Calculated properties

HSE06 run on IrAgCu3 [Cm], +3.6% biaxial strain in the (001) plane, other dimensions held finished: mean density of states in a window of roughly ±0.2 eV centred on E_F = 0.424 states/eV per atom, ΔE vs. the undeformed cell = 39.29 meV atom⁻¹, average of the two in-plane principal stresses (tension taken as positive) = 11.44 GPa